1. otherwise H-covered Si(001)-2×1, reaction Ga(CH3)3(g) → Ga(CH3)2* + CH3* (dissociative adsorption) at the two atoms of one dimer (bare Si and bare Si), 2.36 nm² cell: r2SCAN+rVV10 bond distance of the new Ga-Si bond in the product state 2.40 angstrom, bond distance of the new C-Si bond in the product state 1.89 angstrom